According to r2SCAN, Ag at the Σ3 (111)[1-10] symmetric tilt grain boundary in bcc W (most stable interstitial site, one solute atom per 0.70 nm²) (remark: this method missed its lab check) has a solute binding energy relative to a substitutional site in bulk W, negative if bound of -0.24 eV.